Crystal	Theory	Remark	d(Mo–I) at the transition state for the bond being cleaved [Å]	Absolute value of the transition-state imaginary frequency, frozen slab [cm^-1]	net atomic Bader charges summed over the adsorbate in the transition state [e]	ZPE correction to E_a,fwd [eV]
the reaction MoO2I* → MoO2* + I* on Si-terminated Mo3Si(110)	rev-vdW-DF2	the saddle is mainly another motion than the bond's breaking	3.05	79	-1.87	-0.02